Computed values

We ran r²SCAN with a full core hole on the O atom (of those within 4 Å) whose 1s level changes most at an O vacancy (charge +2) in non-crystalline Ga-Zn oxide of metal composition Ga:Zn = 1:1 (remark: such values missed their lab check; a learned potential made the glass; most sites include a lasting rearrangement of the glass) and found that its scatter (1σ) of the centroid of the O K-edge absorption (over 36 sites) is 0.17 eV, its centroid of the O K-edge absorption (over 528 to 548 eV, with 1 eV broadening, calibrated to ZnO's measured peak, mean over the 12 sites where it's bonded to 2 Ga and 1 Zn) is 538.69 eV, its centroid of the O K-edge absorption (over 528 to 548 eV, with 1 eV broadening, calibrated to ZnO's measured peak, mean over the 3 sites where it's bonded to 2 Ga and 2 Zn) is 538.53 eV, its centroid of the O K-edge absorption (over 528 to 548 eV, with 1 eV broadening, calibrated to ZnO's measured peak, mean over the 5 sites where it's bonded to 3 Ga) is 538.53 eV, its centroid of the O K-edge absorption (over 528 to 548 eV, with 1 eV broadening, calibrated to ZnO's measured peak, mean over the 5 sites where it's bonded to 3 Ga and 1 Zn) is 538.70 eV and its centroid of the O K-edge absorption (over 528 to 548 eV, with 1 eV broadening, calibrated to ZnO's measured peak, mean over the 7 sites where it's bonded to 1 Ga and 2 Zn) is 538.68 eV. We ran r²SCAN with a full core hole on the O atom (of those within 4 Å) whose 1s level changes most at an O vacancy (charge +2) in low-density amorphous InGaZnO4 (4.75 g/cm³) (remark: such values missed their lab check; a learned potential made the glass; some sites aren't minima in HSE06; some sites include a lasting rearrangement of the glass) and found that its scatter (1σ) of the centroid of the O K-edge absorption (over 36 sites) is 0.25 eV, its centroid of the O K-edge absorption (over 528 to 548 eV, with 1 eV broadening, calibrated to ZnO's measured peak, mean over the 3 sites where it's bonded to 2 Ga and 1 Zn) is 538.52 eV, its centroid of the O K-edge absorption (over 528 to 548 eV, with 1 eV broadening, calibrated to ZnO's measured peak, mean over the 5 sites where it's bonded to 2 In and 1 Ga) is 538.37 eV, its centroid of the O K-edge absorption (over 528 to 548 eV, with 1 eV broadening, calibrated to ZnO's measured peak, mean over the 3 sites where it's bonded to 3 In and 1 Zn) is 538.09 eV, its centroid of the O K-edge absorption (over 528 to 548 eV, with 1 eV broadening, calibrated to ZnO's measured peak, mean over the 6 sites where it's bonded to 1 In and 2 Ga) is 538.55 eV and its centroid of the O K-edge absorption (over 528 to 548 eV, with 1 eV broadening, calibrated to ZnO's measured peak, mean over the 5 sites where it's bonded to 1 In, 1 Ga and 1 Zn) is 538.55 eV.